orthorhombic PtSiS [Pca21, #29] was studied in r2SCAN+rVV10, where its mass density equals 8.72 g/cc, its signed distance to the hull of all other phases (positive above) equals -85 meV/atom and its cohesive energy equals 5.51 eV per atom. Within r2SCAN+rVV10, marcasite-type osmium ditelluride is found to have a mass density of 10.73 g/cc, a signed distance to the hull of all other phases (positive above) of -153 meV/atom and a cohesive energy of 4.69 eV per atom. Within r2SCAN meta-GGA, ZnGa2S4 [P-42m] is found to have a mass density of 3.81 g/cc, a signed distance to the hull of all other phases (positive above) of 9 meV/atom and a cohesive energy of 3.59 eV per atom. As measured, ZnGa2S4 (phase not stated) has a density of 3.8 g/cm³ (defect chalcopyrite structure uncertain). orthorhombic WP2 (tungsten diphosphide) [Cmc21, #36] was studied in DFT (PBE), where its mass density equals 9.13 g/cc, its signed distance to the hull of all other phases (positive above) equals -54 meV/atom, its cohesive energy equals 5.52 eV per atom and its DOS at EF equals 0.19 per eV per atom. Measurements on it find a density of 9.17 g/cm³ (MoP2 type). orthorhombic HoPt2Ge [Pnma, #62] was studied in DFT (PBE), where its mass density equals 14.16 g/cc, its signed distance to the hull of all other phases (positive above) equals -38 meV/atom and its DOS at EF equals 0.36 per eV per atom. Within r2SCAN+rVV10, CsAgPoTe [P4/nmm] is found to have a mass density of 6.50 g/cc, a cohesive energy of 2.80 eV per atom and a DOS at EF of 0.373 per eV per atom. tetragonal ZnMnS2 [I-42d, #122] was studied in r2SCAN meta-GGA, where its mass density equals 3.74 g/cc, its signed distance to the hull of all other phases (positive above) equals 10 meV/atom and its cohesive energy equals 3.69 eV per atom. Within r2SCAN meta-GGA, rhombohedral Y2Sc3Cu5Ge5 [R3m, #160] is found to have a mass density of 6.29 g/cc, a signed distance to the hull of all other phases (positive above) of 31 meV/atom, a cohesive energy of 4.65 eV per atom and a DOS at EF of 0.13 per eV per atom. monoclinic Y2Si2O7 (yttrium disilicate) [P21/m, #11] was studied in r2SCAN meta-GGA, where its mass density equals 4.06 g/cc, its signed distance to the hull of all other phases (positive above) equals 6 meV/atom and its cohesive energy equals 6.91 eV per atom. Experiment gives Y2Si2O7 (phase not stated) a density of 4.06 g/cm³. rhombohedral CeFe3Rh12 [R-3m, #166] was studied in r2SCAN meta-GGA, where its mass density equals 11.26 g/cc, its signed distance to the hull of all other phases (positive above) equals 56 meV/atom, its cohesive energy equals 5.40 eV per atom and its DOS at EF equals 0.84 per eV per atom. CsMgNbO4 [F-43m] was studied in r2SCAN meta-GGA, where its mass density equals 3.18 g/cc. TaNb4Si2B [Ima2] (no spin) was studied in DFT (PBE), where its mass density equals 8.45 g/cc, its cohesive energy equals 7.11 eV per atom and its DOS at EF equals 0.23 per eV per atom. orthorhombic Ca2Ag7 [Cmcm, #63] was studied in r2SCAN meta-GGA, where its mass density equals 7.53 g/cc, its signed distance to the hull of all other phases (positive above) equals -23 meV/atom, its cohesive energy equals 2.91 eV per atom and its DOS at EF equals 0.34 per eV per atom. Within r2SCAN+rVV10, orthorhombic TlAuS [Imma, #74] is found to have a mass density of 8.68 g/cc, a signed distance to the hull of all other phases (positive above) of 203 meV/atom, a cohesive energy of 3.19 eV per atom and a DOS at EF of 0.23 per eV per atom. Fe2P-type Pt2Ge (NM calculation) was studied in DFT (PBE), where its mass density equals 16.16 g/cc, its cohesive energy equals 5.28 eV per atom and its DOS at EF equals 0.21 per eV per atom. tetragonal Ce2CoIn8 [P4/mmm, #123] was studied in r2SCAN meta-GGA, where its mass density equals 7.87 g/cc, its signed distance to the hull of all other phases (positive above) equals -9 meV/atom, its cohesive energy equals 3.31 eV per atom and its DOS at EF equals 0.51 per eV per atom.